Relaxed structures from a DFT study of these cases:
- atomic N on the Ti(0001) surface; 1.9 N atoms/nm²
- subsurface interstitial N under the Ti(0001) surface; 1.9 N atoms/nm²
- inward diffusion of N at the Ti(0001) surface; 1.9 N atoms/nm²
- outward diffusion of N at the Ti(0001) surface; 1.9 N atoms/nm²
- the transition state for diffusion of N into the Ti(0001) surface; 1.9 N atoms/nm²

They can include metastable forms, forms that only their symmetry keeps from distorting, and reference structures, such as a clean host or a free molecule. Many lattices were held, and may come from another functional. Learned potentials proposed many of the starting structures, and made any amorphous part.

A slab (1 N and 42 Ti atoms), relaxed in rev-vdW-DF2 with the first 14 atoms held:
43
Lattice="7.7096 0 0 -3.8548 6.6767 0 0 0 25" pbc="T T F"
Ti 6.058 0.318 5.5
Ti 1.101 1.272 5.5
Ti 3.855 2.225 5.5
Ti -1.101 3.179 5.5
Ti 1.652 4.133 5.5
Ti 4.405 5.087 5.5
Ti -0.551 6.041 5.5
Ti 4.406 0.636 7.805
Ti -0.551 1.59 7.805
Ti 2.203 2.543 7.805
Ti 4.956 3.497 7.805
Ti 0 4.451 7.805
Ti 2.753 5.405 7.805
Ti -2.203 6.359 7.805
Ti 6.096 0.322 10.134
Ti 1.108 1.281 10.143
Ti 3.844 2.24 10.114
Ti -0.557 6.017 10.116
Ti -1.106 3.168 10.164
Ti 1.643 4.163 10.167
Ti 4.393 5.073 10.17
Ti 4.405 0.628 12.327
Ti 2.177 2.551 12.42
Ti 4.978 3.421 12.45
Ti -2.156 6.398 12.415
Ti -0.527 1.625 12.467
Ti -0.029 4.436 12.483
Ti 2.715 5.437 12.482
Ti 4.505 5.017 14.591
Ti 6.007 0.586 14.735
Ti 3.716 2.098 14.675
Ti -0.359 6.027 14.702
Ti 0.936 1.106 14.86
Ti 1.723 4.075 14.858
Ti -0.987 3.356 15.049
Ti 3.042 5.673 16.695
Ti -1.904 5.724 16.826
Ti 2.028 2.229 16.888
Ti 4.523 3.353 16.943
Ti 4.443 0.564 16.979
Ti -0.685 1.777 17.246
N -1.262 3.722 17.235
Ti 0.553 4.46 17.37

A slab (1 N and 42 Ti atoms), relaxed in rev-vdW-DF2 with the first 14 atoms held:
43
Lattice="7.7096 0 0 -3.8548 6.6767 0 0 0 25" pbc="T T F"
Ti 6.058 0.318 5.5
Ti 1.101 1.272 5.5
Ti 3.855 2.225 5.5
Ti -1.101 3.179 5.5
Ti 1.652 4.133 5.5
Ti 4.405 5.087 5.5
Ti -0.551 6.041 5.5
Ti 4.406 0.636 7.805
Ti -0.551 1.59 7.805
Ti 2.203 2.543 7.805
Ti 4.956 3.497 7.805
Ti 0 4.451 7.805
Ti 2.753 5.405 7.805
Ti -2.203 6.359 7.805
Ti 6.047 0.322 10.139
Ti 1.104 1.264 10.143
Ti 3.848 2.226 10.144
Ti -1.101 3.179 10.135
Ti 1.655 4.121 10.138
Ti 4.414 5.095 10.139
Ti -0.546 6.046 10.143
Ti -0.543 1.576 12.417
Ti 4.942 3.497 12.417
Ti 0.008 4.463 12.417
Ti 2.754 5.404 12.403
Ti 4.403 0.648 12.464
Ti 2.194 2.534 12.464
Ti -2.19 6.353 12.465
Ti -1.1 3.178 14.724
Ti 6.034 0.317 14.778
Ti 1.113 1.26 14.811
Ti 3.842 2.22 14.812
Ti 1.664 4.109 14.779
Ti 4.419 5.106 14.779
Ti -0.547 6.053 14.811
Ti -0.556 1.605 16.904
Ti 4.978 3.492 16.905
Ti -0.011 4.433 16.906
Ti 2.754 5.403 16.922
Ti 4.395 0.648 17.112
Ti 2.197 2.524 17.111
Ti -2.183 6.358 17.112
N 2.754 0.951 18.024

A slab (1 N and 42 Ti atoms), relaxed in rev-vdW-DF2 with the first 14 atoms held:
43
Lattice="7.7096 0 0 -3.8548 6.6767 0 0 0 25" pbc="T T F"
Ti 6.058 0.318 5.5
Ti 1.101 1.272 5.5
Ti 3.855 2.225 5.5
Ti -1.101 3.179 5.5
Ti 1.652 4.133 5.5
Ti 4.405 5.087 5.5
Ti -0.551 6.041 5.5
Ti 4.406 0.636 7.805
Ti -0.551 1.59 7.805
Ti 2.203 2.543 7.805
Ti 4.956 3.497 7.805
Ti 0 4.451 7.805
Ti 2.753 5.405 7.805
Ti -2.203 6.359 7.805
Ti 6.051 0.297 10.137
Ti 1.098 1.263 10.134
Ti 3.879 2.231 10.137
Ti -1.106 3.188 10.134
Ti 1.662 4.135 10.134
Ti -0.565 6.06 10.137
Ti 4.406 5.088 10.151
Ti 4.407 0.638 12.415
Ti -0.575 1.607 12.394
Ti 2.202 2.514 12.392
Ti 0.027 4.465 12.393
Ti 4.94 3.553 12.485
Ti 2.809 5.393 12.486
Ti -2.24 6.319 12.485
Ti 6.064 0.257 14.743
Ti 1.115 1.239 14.723
Ti 3.901 2.261 14.741
Ti -1.141 3.182 14.726
Ti 1.672 4.159 14.722
Ti -0.605 6.064 14.741
Ti 4.406 5.086 15.069
Ti -0.51 1.547 16.844
Ti 2.212 2.597 16.84
Ti -0.058 4.43 16.84
Ti 4.406 0.632 16.914
Ti 5.036 3.319 17.131
Ti 2.557 5.412 17.13
Ti -2.092 6.52 17.129
N 4.406 5.087 17.46

A slab (1 N and 42 Ti atoms), relaxed in rev-vdW-DF2 with the first 14 atoms held:
43
Lattice="7.7096 0 0 -3.8548 6.6767 0 0 0 25" pbc="T T F"
Ti 6.058 0.318 5.5
Ti 1.101 1.272 5.5
Ti 3.855 2.225 5.5
Ti -1.101 3.179 5.5
Ti 1.652 4.133 5.5
Ti 4.405 5.087 5.5
Ti -0.551 6.041 5.5
Ti 4.406 0.636 7.805
Ti -0.551 1.59 7.805
Ti 2.203 2.543 7.805
Ti 4.956 3.497 7.805
Ti 0 4.451 7.805
Ti 2.753 5.405 7.805
Ti -2.203 6.359 7.805
Ti 1.101 1.272 10.142
Ti 3.858 2.239 10.145
Ti -1.115 3.176 10.145
Ti 4.414 5.078 10.145
Ti 6.07 0.323 10.152
Ti 1.65 4.119 10.152
Ti -0.562 6.05 10.152
Ti 4.411 0.634 12.432
Ti -0.535 1.606 12.43
Ti 2.209 2.523 12.43
Ti 0.001 4.458 12.432
Ti 2.749 5.403 12.432
Ti -2.224 6.364 12.43
Ti 4.957 3.498 12.462
N 1.102 5.724 13.625
Ti 6.047 0.299 14.856
Ti 1.102 1.272 14.859
Ti 3.837 2.259 14.871
Ti -1.119 3.151 14.871
Ti 1.639 4.155 14.857
Ti 4.442 5.089 14.872
Ti -0.527 6.044 14.856
Ti 4.405 0.656 17.019
Ti -0.541 1.58 17.041
Ti 2.188 2.541 17.041
Ti 4.956 3.499 17.038
Ti -0.017 4.444 17.02
Ti 2.769 5.398 17.019
Ti -2.197 6.374 17.043

A slab (1 N and 42 Ti atoms), relaxed in rev-vdW-DF2 with the first 14 atoms held:
43
Lattice="7.7096 0 0 -3.8548 6.6767 0 0 0 25" pbc="T T F"
Ti 6.058 0.318 5.5
Ti 1.101 1.272 5.5
Ti 3.855 2.225 5.5
Ti -1.101 3.179 5.5
Ti 1.652 4.133 5.5
Ti 4.405 5.087 5.5
Ti -0.551 6.041 5.5
Ti 4.406 0.636 7.805
Ti -0.551 1.59 7.805
Ti 2.203 2.543 7.805
Ti 4.956 3.497 7.805
Ti 0 4.451 7.805
Ti 2.753 5.405 7.805
Ti -2.203 6.359 7.805
Ti 3.851 2.198 10.127
Ti -1.086 3.18 10.114
Ti 4.394 5.1 10.122
Ti -0.556 6.039 10.146
Ti 6.051 0.329 10.168
Ti 1.097 1.278 10.188
Ti 1.682 4.122 10.154
Ti 4.951 3.499 12.338
Ti 0.029 4.476 12.403
Ti -2.204 6.275 12.444
Ti 4.412 0.607 12.463
Ti -0.621 1.631 12.459
Ti 2.282 2.571 12.466
Ti 2.742 5.432 12.463
Ti 1.073 1.252 14.575
Ti -1.164 3.458 14.68
Ti 4.236 4.881 14.743
Ti 4.169 2.156 14.762
Ti 1.468 4.096 14.844
Ti -0.515 6.299 14.875
Ti 6.215 0.138 14.999
Ti 2.387 2.148 16.697
Ti -0.379 2.068 16.83
Ti -2.848 6.419 16.784
Ti -0.236 4.794 16.951
Ti 4.958 3.508 17.105
N 6.686 0.21 17.183
Ti 4.734 0.691 17.233
Ti 2.557 4.933 17.216

A slab (1 N and 42 Ti atoms), relaxed in rev-vdW-DF2 with the first 14 atoms held:
43
Lattice="7.7096 0 0 -3.8548 6.6767 0 0 0 25" pbc="T T F"
Ti 6.058 0.318 5.5
Ti 1.101 1.272 5.5
Ti 3.855 2.225 5.5
Ti -1.101 3.179 5.5
Ti 1.652 4.133 5.5
Ti 4.405 5.087 5.5
Ti -0.551 6.041 5.5
Ti 4.406 0.636 7.805
Ti -0.551 1.59 7.805
Ti 2.203 2.543 7.805
Ti 4.956 3.497 7.805
Ti 0 4.451 7.805
Ti 2.753 5.405 7.805
Ti -2.203 6.359 7.805
Ti 6.023 0.321 10.13
Ti -1.093 3.187 10.088
Ti 1.654 4.099 10.133
Ti 1.122 1.254 10.169
Ti 3.875 2.229 10.17
Ti 4.437 5.116 10.158
Ti -0.573 6.069 10.196
Ti -0.558 1.629 12.346
Ti 2.719 5.403 12.339
Ti 4.98 3.5 12.394
Ti -0.014 4.432 12.391
Ti 4.466 0.608 12.489
Ti 2.263 2.584 12.454
Ti -2.366 6.413 12.707
Ti -0.961 3.102 14.741
Ti -0.553 5.977 14.747
Ti 6.828 0.189 14.803
Ti 1.719 4.421 14.833
N -2.585 6.415 14.752
Ti 1.43 1.712 14.883
Ti 4.265 1.967 14.896
Ti 4.42 4.567 14.892
Ti 4.691 0.365 16.846
Ti -2.315 6.391 16.804
Ti 0.054 4.43 16.928
Ti -0.403 1.653 17.01
Ti 2.606 2.72 16.961
Ti 5.136 3.408 17.232
Ti 2.931 5.365 17.239

A slab (1 N and 42 Ti atoms), relaxed in rev-vdW-DF2 with the first 14 atoms held:
43
Lattice="7.7096 0 0 -3.8548 6.6767 0 0 0 25" pbc="T T F"
Ti 6.058 0.318 5.5
Ti 1.101 1.272 5.5
Ti 3.855 2.225 5.5
Ti -1.101 3.179 5.5
Ti 1.652 4.133 5.5
Ti 4.405 5.087 5.5
Ti -0.551 6.041 5.5
Ti 4.406 0.636 7.805
Ti -0.551 1.59 7.805
Ti 2.203 2.543 7.805
Ti 4.956 3.497 7.805
Ti 0 4.451 7.805
Ti 2.753 5.405 7.805
Ti -2.203 6.359 7.805
Ti 6.055 0.319 10.143
Ti 1.101 1.277 10.145
Ti 3.853 2.228 10.141
Ti -1.102 3.179 10.137
Ti 1.653 4.136 10.138
Ti 4.406 5.087 10.143
Ti -0.555 6.043 10.138
Ti 4.393 0.629 12.42
Ti 2.199 2.561 12.422
Ti 4.972 3.502 12.423
Ti -0.003 4.454 12.426
Ti -0.561 1.604 12.455
Ti 2.745 5.4 12.454
Ti -2.202 6.364 12.454
Ti 3.864 2.236 14.743
Ti 6.071 0.317 14.789
Ti 1.092 1.257 14.795
Ti -1.076 3.166 14.806
Ti 1.648 4.181 14.795
Ti 4.385 5.105 14.795
Ti -0.597 6.032 14.788
N 7.704 0.003 15.965
Ti 4.357 0.647 16.924
Ti 2.221 2.579 16.918
Ti 4.951 3.488 16.949
Ti -0.012 4.475 16.957
Ti -0.546 1.578 17.114
Ti 2.762 5.441 17.148
Ti -2.247 6.355 17.151
